Simulation summary

| Compound | Space group | Theory | Result |
|---|---|---|---|
| Ba₄Ir₃O₁₂Sr | C2/m | HSE06 | theoretical least direct gap 1.06 eV |
| AgAu₂Mg | Pmmn | r2SCAN | field gradient Vzz (Mg) -0.17 ×10²¹ V/m²; field gradient's asymmetry (Mg) 0.49; quadrupole coupling size (Mg) 0.838 MHz; highest NQR line (Mg) 0.241 MHz; field gradient Vzz (Ag) 3.14 ×10²¹ V/m²; field gradient's asymmetry (Ag) 0.35 |